First-principles data

non-crystalline Al2O3 carrying 7.2 fluorine atoms per nm² of surface, O atom (bonded to C, and to Al of the surface) of intact adsorbed acetylacetone (enol), at a coverage of 0.90/nm² by r2SCAN ΔSCF on r2SCAN+rVV10 geometries (remark: not checked against measurements; one small patch, and a learned potential made the glass; the surface is metastable, as it has a lower form) → core-level O 1s binding-energy shift (relative to O bonded to C in gaseous Hacac) 1.35 eV, initial-state part of the O 1s shift (relative to O bonded to C in gaseous Hacac) 1.95 eV, final-state (screening) part of the O 1s shift (relative to O bonded to C in gaseous Hacac) -0.60 eV
Mo self-diffusion along the coincidence interface of Mo(110) with N-terminated WC-type TaN(0001), 15:14 lattice match, 0.4° rotation, strains of 1.4% and -0.7% in TaN by PBEsol (remark: the same calculation in r2SCAN missed its lab check; an idealized interface; may depend on the cell's width) → activation energy in the easiest direction minus the bulk's -0.58 eV